Calculated properties

Formula	Space group	System	Theory	Remark	Energy relative to the P3m1 order [meV/atom]
SSeW	No. 164	P-3m1 configuration, 10% heteroatomic pairs	GFN1-xTB (tight binding)	-	15.40
S3SeW2	No. 164	-	rev-vdW-DF2	doubtful: it includes the strain energy of another functional's geometry	0.935
Mo2SSe3	No. 164	P-3m1 configuration, 20% heteroatomic pairs	r²SCAN	doubtful: it includes the strain energy of another functional's geometry	0.787
InGaP2	Pmn21	Pm order with 50% unlike pairs	LDA	doubtful: it includes the strain energy of another functional's geometry	-11.64
Ga4S3Se	No. 164	P-3m1 configuration, 0% heteroatomic pairs	PET-OMat-S+D3(BJ) (machine-learned potential)	-	0.048
NbSSe	No. 164	-	LDA	doubtful: it includes the strain energy of another functional's geometry	4.222
Ti3NbAl2C2	P-3m1	P-3m1 order with 0% unlike pairs	PBE	doubtful: it includes the strain energy of another functional's geometry	11.36
ZrNbN2	P-3m1	-	LAK	doubtful: it includes the strain energy of another functional's geometry	12.67
Ti2SSe3	P-3m1	P-3m1 order with 12% unlike pairs	PET-OMAD-S (machine-learned potential)	doubtful: it includes the strain energy of another functional's geometry	-0.038
SSe3Sn2	No. 164	P-3m1 configuration, 12% heteroatomic pairs	LDA	doubtful: it includes the strain energy of another functional's geometry	0.069
HfN3VZr	No. 164	P-3m1 configuration, 0% heteroatomic pairs	LDA	doubtful	2.618
C2N2Nb3Zr	No. 164	P-3m1 configuration, 25% heteroatomic pairs	LAK	doubtful: it includes the strain energy of another functional's geometry	-0.546
SSe3Zr2	No. 164	P-3m1 configuration, 12% heteroatomic pairs	optB88-vdW	doubtful: it includes the strain energy of another functional's geometry	0.167
MgO2Zn	No. 26	-	PBE0	doubtful: it includes the strain energy of another functional's geometry	-2.232
Hf2SSe3	No. 164	P-3m1 configuration, 12% heteroatomic pairs	PET-MAD-S 1.6+D3(BJ) (machine-learned potential)	-	0.491
Mo2S3Se	No. 187	P-6m2 configuration, 20% heteroatomic pairs	PBE+D3(BJ)	-	1.033
AlPSb2Te5	No. 164	P-3m1 configuration, 33% heteroatomic pairs	r²SCAN+rVV10	doubtful: it includes the strain energy of another functional's geometry	1.370
In4SSe3	No. 164	P-3m1 configuration, 0% heteroatomic pairs	PBE+D3(BJ)	-	-0.346
Zn2SeTe	Pmn21	-	PBE+D3(BJ)	-	-7.127
Ga4SeTe3	No. 187	-	PBE+D4	doubtful: it includes the strain energy of another functional's geometry	-0.114
Al3Ga5N8	No. 8	Cm configuration, 50% heteroatomic pairs	PBE	-	-1.693
WTeMoO9	P-3m1	P-3m1 order with 0% unlike pairs	PBEsol	-	-0.658
N2ScTi	No. 166	-	AM05	doubtful: it includes the strain energy of another functional's geometry	-4.112
Al2C2Hf3Ti	No. 187	-	r²SCAN+rVV10	doubtful: it includes the strain energy of another functional's geometry	0.046
C3NbTaV	No. 164	P-3m1 configuration, 0% heteroatomic pairs	PET-MAD-S 1.6 (machine-learned potential)	-	11.50
Au3In4Sn2	P-3m1	P-3m1 order with 67% unlike pairs	LDA	doubtful: it includes the strain energy of another functional's geometry	0.391